| compound | symmetry | system | functional | remark | result |
|---|---|---|---|---|---|
| InGa3N2As2 | R3m | (11-20) surface, 7.2 Å film | r2SCAN meta-GGA | doubtful: the cell isn't fully relaxed | EA 4.36 eV |
| CrSeBr | P3m1, No. 156 | isolated sheet, 3 layers | rMS-RPBEl | - | largest local magnetic moment (spin contribution) 3.174 Bohr magnetons |
| YInBi₂ | P4/mmm, No. 123 | (110) face, 5.9 Å film | r2SCAN meta-GGA | - | surface formation energy 0.42 J/m^2 |
| Bi₂InS₄Cl | C2/m, No. 12 | (010) face, 7.8 Å film | HSE06 hybrid DFT | - | surface formation energy 0.21 J/m^2 |
| Rb2PdH2 | I4/mmm | - | evGW0@PBEsol | - | calculated energy gap 2.08 eV |
| Mn3Fe2Co2 | R-3m | (11-20) surface, 4.8 Å film | vdW-DF3-opt1 | doubtful | electronic density of states near the Fermi level (within about 0.2 eV) 1.645 states/eV per atom |
| Na₄FeO₃ | Cc, No. 9 | neutral O-site vacancy (V_{O}) (site 1 of 3), 32-atom cell, from the pure elements | optPBE-vdW | doubtful: it includes the strain energy of another functional's geometry | formation energy 4.94 eV |
| N₂S₃Cl₂ | P2₁, No. 4 | isolated sheet, 2 layers | HSE06+D3 | - | calculated energy gap 2.47 eV |
| LaCo₂B₂ | I4/mmm, No. 139 | - | WC | - | electronic density of states near the Fermi level (within about 0.2 eV) 0.446 states/eV per atom |
| Y₄NbN₅ | I4, No. 79 | (100) face, 11.2 Å film | r²SCAN+SOC | - | electronic density of states near the Fermi level (within about 0.2 eV) 0.270 states/eV per atom |
| ZnSnAsSb | Cc, No. 9 | - | SG4 | - | atomic volume 27.8 Å³ per atom |
| Pb₆S₂SeTe₃ | C2, No. 5 | neutral O interstitial defect (Oᵢ), 36-atom cell | HSE06 hybrid DFT | - | calculated largest spacing between adjacent energy levels near the Fermi level 1.062 eV |